DFT results

According to ωB97M-V//r2SCAN+rVV10, the etch step (*O)2Si(OH)2 + HF(g) → (*O)SiF(OH)2 + *OH (HF breaking the Si-O back bond, with a neighbouring group of the surface as the proton's relay) on amorphous SiO2 surface bearing 4.1 OH per square nanometre (initial Si site coordination: 4 O at 1.60/1.63/1.64/1.64 Å, A_cell = 1.45 nm²) (remark: r2SCAN+rVV10 missed its lab check on barriers; one patch of a glass that a learned potential made; one site of one small amorphous model; the surface is metastable, as it has a lower form) has an activation barrier (from the adsorbed state) of 2.11 eV, a transition-state energy (relative to the separated reactants) of 1.46 eV and a reverse barrier of 2.02 eV.